Ca₂ZnAl (Pmc2₁, #26)
functional: r²SCAN
calculated density: 2.60 g/cm³
energy above the convex hull of competing phases: 46 meV/atom
E_coh: 2.55 eV per atom
DOS at EF: 0.67 per eV per atom

LiMgVO₄ (I4̄, #82)
functional: r²SCAN+U
calculated density: 2.67 g/cm³
energy above the convex hull of competing phases: 100 meV/atom

GaMoTe3 (P3)
functional: r²SCAN+D4
calculated density: 6.32 g/cm³
energy above the convex hull of competing phases: 13 meV/atom

HfB₁₂ (Fm3̄m, #225)
functional: r²SCAN
calculated density: 5.11 g/cm³
energy above the convex hull of competing phases: 52 meV/atom
E_coh: 6.40 eV per atom
DOS at EF: 0.10 per eV per atom

Ca₉B₆N₁₁ (P4mm, #99), spin-restricted
functional: r²SCAN
calculated density: 2.56 g/cm³
E_coh: 5.41 eV per atom
DOS at EF: 0.327 per eV per atom

BaRh8Ga6Bi2 (Immm)
functional: r²SCAN
calculated density: 9.79 g/cm³
energy above the convex hull of competing phases: 1 meV/atom
E_coh: 4.62 eV per atom
DOS at EF: 0.23 per eV per atom

CsAg₂VSeS₃ (Ama2, #40)
functional: r²SCAN+rVV10
calculated density: 4.38 g/cm³
energy above the convex hull of competing phases: 30 meV/atom
E_coh: 3.79 eV per atom

Nb₁₈Sb₁₁HTe₃₁ (Cm, #8), spin-restricted
functional: r²SCAN+rVV10
calculated density: 8.02 g/cm³
E_coh: 4.28 eV per atom

Zn₁₆PbSn₇Si₈P₃₂ (I4̄, #82)
functional: r²SCANh
calculated density: 4.13 g/cm³

Cs₂La₃Th₃Ge₅Se₇ (P1, #1)
functional: GGA-PBEsol
calculated density: 6.16 g/cm³
energy above the convex hull of competing phases: 152 meV/atom
DOS at EF: 0.18 per eV per atom

NbNi₄Cu₄InGa₆ (P4̄3m, #215)
functional: r²SCAN+rVV10
calculated density: 8.82 g/cm³
energy above the convex hull of competing phases: 172 meV/atom
E_coh: 4.13 eV per atom
DOS at EF: 0.27 per eV per atom

Ag2CdSnS4 (I-4)
functional: r²SCAN+rVV10
calculated density: 4.93 g/cm³
energy above the convex hull of competing phases: 7 meV/atom
E_coh: 3.37 eV per atom
lab value: Ag2CdSnS4 (orthorhombic): density = 4.9521 g/cm³ (X-ray density)

Ti₃₅VBeGe₃₅ (P1, #1)
functional: r²SCAN
calculated density: 6.24 g/cm³
energy above the convex hull of competing phases: 50 meV/atom
E_coh: 4.89 eV per atom
DOS at EF: 0.26 per eV per atom

Ca2BeP2 (Ibam)
functional: r²SCAN+rVV10
calculated density: 2.52 g/cm³
energy above the convex hull of competing phases: -52 meV/atom
E_coh: 4.24 eV per atom

SmTiGe (P4/nmm, #129)
functional: r²SCAN
calculated density: 6.82 g/cm³
energy above the convex hull of competing phases: 9 meV/atom
DOS at EF: 0.41 per eV per atom

Ca₃YO₄ (Pm3̄m, #221)
functional: r²SCAN
calculated density: 4.15 g/cm³
energy above the convex hull of competing phases: 77 meV/atom
E_coh: 5.86 eV per atom
DOS at EF: 0.18 per eV per atom

ordered Zn₂In₀.₇₅Ga₁.₂₅O₅ (P6₃/mmc, #194)
functional: r²SCAN
calculated density: 6.16 g/cm³
energy above the convex hull of competing phases: 33 meV/atom
E_coh: 4.33 eV per atom

Mg₂Pd₆B (P6̄2m, #189)
functional: r²SCAN
calculated density: 9.09 g/cm³
energy above the convex hull of competing phases: 180 meV/atom
E_coh: 4.21 eV per atom
DOS at EF: 0.36 per eV per atom

MoCoB (Pnma, #62)
functional: r²SCAN
calculated density: 9.11 g/cm³
energy above the convex hull of competing phases: 5 meV/atom
E_coh: 5.90 eV per atom
DOS at EF: 0.26 per eV per atom

Y2NiRhSb2 (I-42d)
functional: r²SCAN
calculated density: 7.27 g/cm³
E_coh: 4.92 eV per atom
DOS at EF: 0.688 per eV per atom

CuAs (P6₃/mmc, #194)
functional: r²SCAN
calculated density: 7.28 g/cm³
E_coh: 3.33 eV per atom
DOS at EF: 0.416 per eV per atom

PtTe (R3̄m, #166)
functional: r²SCAN+rVV10
calculated density: 11.26 g/cm³
energy above the convex hull of competing phases: 154 meV/atom
E_coh: 4.53 eV per atom
DOS at EF: 0.49 per eV per atom

CsBa₃₁Ti₇PN₃₂ (P1, #1)
functional: r²SCANh
calculated density: 5.70 g/cm³

TaVO₅ (P4/n, #85)
functional: r²SCAN
calculated density: 5.70 g/cm³
energy above the convex hull of competing phases: 26 meV/atom
E_coh: 6.64 eV per atom

ordered InTe₀.₂₅Se₀.₇₅ (R3̄m, #166)
functional: r²SCAN+rVV10
calculated density: 5.46 g/cm³
energy above the convex hull of competing phases: 11 meV/atom
E_coh: 3.24 eV per atom

CuNi₂SnTe₂ (P6₃/mmc, #194)
functional: r²SCAN
calculated density: 8.20 g/cm³
E_coh: 3.61 eV per atom
DOS at EF: 0.395 per eV per atom

Au
functional: r²SCAN+rVV10
calculated density: 18.99 g/cm³
energy above the convex hull of competing phases: 2 meV/atom
E_coh: 3.81 eV per atom
DOS at EF: 0.27 per eV per atom
lab value: density = 19.3 g/cm³ (native gold), cohesive energy = 88 kcal/mol, or 3.82 eV per atom (sublimation enthalpy)

In₃Ta₂S₄ (R3̄m, #166)
functional: vdW-DF3-opt2
calculated density: 7.16 g/cm³
energy above the convex hull of competing phases: 1 meV/atom
DOS at EF: 0.33 per eV per atom

LiBa₈Mg₂MnMo₄O₂₄ (I4/mmm, #139)
functional: r²SCAN+U
calculated density: 6.17 g/cm³
energy above the convex hull of competing phases: 1 meV/atom

rhombohedral GeSe (R3m, #160)
functional: r²SCAN+rVV10
calculated density: 5.48 g/cm³
energy above the convex hull of competing phases: 54 meV/atom
E_coh: 3.56 eV per atom
lab value: GeSe (Pnma): cohesive energy = 642 kJ/mol, or 3.33 eV per atom (heats of formation); GeSe (orthorhombic, Pnma): density = 5.6 g/cm³ (298 K)

MnHf₃Se₇ (C2/m, #12)
functional: r²SCAN+rVV10
calculated density: 7.13 g/cm³
energy above the convex hull of competing phases: 11 meV/atom
E_coh: 5.28 eV per atom

Ba₂XeO₆ (P3̄m1, #164)
functional: r²SCAN+rVV10
calculated density: 6.34 g/cm³
energy above the convex hull of competing phases: 207 meV/atom
E_coh: 3.67 eV per atom